Simulation summary

1. ScAgCs$_{2}$Cl$_{6}$ [#225], (111) facet: band alignment (HSE06, as a correction to r2SCAN+rVV10) (remark: about 0.8 eV less on a face of like energy) band-edge overpotential for oxygen evolution χ(O₂) at pH 7 (HSE06) 1.77 eV, minimum HSE06 band-edge margin of the lowest-energy surface for straddling the water redox potentials at neutral pH 1.77 eV